## amorphous indium gallium oxide with an atomic In:Ga ratio of 1:2, Ga atom (bonded to 4 O; 3.76 Å from the defect) at an O vacancy (charge +2; the missing O was bonded to 3 Ga; nearest metals Ga at 2.2 Å, Ga at 2.6 Å, Ga at 2.6 Å, Ga at 3.1 Å and Ga at 3.2 Å)
LAK on r2SCAN geometries results
remark: such values missed their lab check; a learned potential made the glass; includes a lasting rearrangement of the glass
quadrupole coupling C_Q of ⁷¹Ga: -10.0 MHz